Simulation summary

When NMe3 adsorbed on bare Ru(0001) (associative (non-dissociative) adsorption at 0.99 nm⁻²) is calculated with vdW-DF2, the shortest bond from adsorbate N to surface Ru is 2.49 Å.